Computed values

We ran optB86b-vdW on W3MoAs8Te8 (R3m) and found that its ρ_calc is 7.46 g cm⁻³ and its signed distance to the hull of all other phases (positive above) is 30 meV atom⁻¹.
When Hg2(OH)F3·H2O (#11) is calculated with r2SCAN+rVV10, the ρ_calc is 7.12 g cm⁻³ and the cohesive energy is 2.93 eV per atom.
We ran DFT (r2SCAN) on MgNi2Ga (#225) and found that its ρ_calc is 7.01 g cm⁻³, its signed distance to the hull of all other phases (positive above) is 41 meV atom⁻¹, its cohesive energy is 3.77 eV per atom and its density of states at the Fermi level is 0.56 per eV per atom.
We ran DFT (r2SCAN) on Ag2BiO4 (I41/a) and found that its ρ_calc is 8.72 g cm⁻³, its cohesive energy is 3.32 eV per atom and its density of states at the Fermi level is 0.54 per eV per atom.